Calculations on cubic Hf-Ti-Re compound HfTiRe2 (Fm-3m) with r2SCAN yield a volume of 16.2 Å³ per atom.